Simulation summary

When a neutral Sb-on-Ag antisite (site 3 of 4) in Ag6SnSb [Pmm2] (32-atom cell) is calculated with AM05, the density of electronic states g(E) within roughly 0.4 eV on either side of the Fermi level is 0.279 states/eV per atom.
We ran PBE+D3(BJ) on ZrSeTe [P$\bar{6}$m2] (remark: doubtful: the average over energy may be far from the value at the Fermi level itself, and can even change the other way) and found that its density of electronic states g(E) within roughly 0.4 eV on either side of the Fermi level is 0.544 states/eV per atom.
We ran PBEsol on a (001)-oriented rock-salt KF surface (film 16.3 angstroms in thickness) and found that its E$_{vac}$ − E$_{VBM}$ is 5.80 eV. Experimentally, KF (Fm-3m) has an ionisation energy of 10.44 eV (photoelectric threshold).
We ran PBE+D3 on a (11$\bar{2}$0)-oriented LaLuO$_3$ surface [P3m1] (film 5.6 angstroms in thickness) and found that its E$_{vac}$ − E$_{CBM}$ is 1.36 eV.
When MgZn$_3$Se$_4$ [P$\bar{4}$3m] is calculated with PW91, the electron effective mass m* is 0.11 mₑ.
When HfSnSi$_2$O$_8$ [I$\bar{4}$m2] is calculated with PBE, the electron effective mass m* is 0.43 mₑ.
When a (100)-oriented In$_3$AsSb$_2$ surface [I$\bar{4}$m2] (film 4.5 angstroms in thickness) is calculated with PBEsol, the E$_{vac}$ − E$_{CBM}$ is 3.95 eV.
When V$_3$MoO$_6$ [R3] is calculated with PBEsol, the net magnetic moment μ is 0.31 μ_B/atom.
When PtHgSn [F$\bar{4}$3m] is calculated with PBEsol, the cell parameter a is 6.395 Å.
We ran PBEsol on a (110)-oriented CoFe surface [Pm$\bar{3}$m] (film 11.9 angstroms in thickness) and found that its density of electronic states g(E) within roughly 0.2 eV on either side of the Fermi level is 0.682 states/eV per atom, its spin polarisation of the electronic states near the Fermi level is -53.48 % and its highest spin moment of any atom is 2.826 Bohr magnetons.
We ran PW91 on a (010)-oriented FeCoAs$_2$ surface [Pmn2$_1$] (film 15.6 angstroms in thickness) (remark: doubtful: it includes the strain energy of another functional's geometry) and found that its specific surface energy is 2.05 J/m².
When Th2SiGe [Pmc21] is calculated with r2SCAN+rVV10, the formation enthalpy is -0.77 eV atom⁻¹.
We ran AM05 on Ti$_2$N$_2$S [Cmc2$_1$] and found that its direction-averaged hole mass m$_h$ (harmonic mean) is 1.399 mₑ.
We ran PBEsol on Zn substituting for Ni in NiCO3 [R-3c] (1 in 8) and found that its net μ$_{spin}$ per cell is 2.001 Bohr magnetons and its highest spin moment of any atom is 1.529 Bohr magnetons.
When a 2D slab of AgP$_2$VSe$_6$ [C2] (2L) is calculated with rev-vdW-DF2 (remark: doubtful: the cells may differ in a second way, such as a distortion that only some of them made, so their differences needn't come from the stated change), the computed band gap E$_g$ is 0.22 eV.
We ran RPBE on a (11$\bar{2}$0)-oriented Cd$_2$SeTe surface [P3m1] (film 9.1 angstroms in thickness) and found that its E$_{vac}$ − E$_{CBM}$ is 3.97 eV.
We ran r2SCAN on Ag$_3$Ir [Pm$\bar{3}$m] (remark: doubtful: it includes the strain energy of another functional's geometry) and found that its formation enthalpy is 0.42 eV atom⁻¹.
We ran PBE+D3(BJ) on a sheet of SnSSe [Pm] (2 layers) and found that its computed smallest valence-to-conduction band gap at the same k-point is 0.893 eV.
We ran LDA on a neutral Se vacancy in PdSe2 [Pbca] (24-atom cell, Se-rich) (remark: doubtful: it includes the strain energy of another functional's geometry) and found that its defect formation enthalpy ΔH$_f$ is 1.54 eV.
We ran LDA on a neutral vacant Se site ($\mathrm{Va_{Se}}$) (next to 3 Ta) in TaMoSe$_4$ [P$\bar{6}$m2] (cell size N$_{atoms}$ = 24) (remark: doubtful) and found that its density of electronic states g(E) within roughly 0.4 eV on either side of the Fermi level is 0.347 states/eV per atom.
When InGa$_2$Al$_3$N$_6$ [P31m] is calculated with LDA, the mixing enthalpy with respect to P3m1 GaAlN$_2$ and P3m1 InAlN$_2$ is -7.425 meV atom⁻¹.
When neutral interstitial H ($\mathrm{H_{i}}$) in TiH [Fm$\bar{3}$m] (cell size N$_{atoms}$ = 54) is calculated with PBEsol, the density of electronic states g(E) within roughly 0.4 eV on either side of the Fermi level is 0.817 states/eV per atom.
When rock-salt YS [Fm-3m] is calculated with PBE, the formation enthalpy is -2.03 eV atom⁻¹.
We ran rev-vdW-DF2 on a (010)-oriented BaScGa$_8$ surface [C2/m] (film 9.2 angstroms in thickness) and found that its WF is 3.98 eV.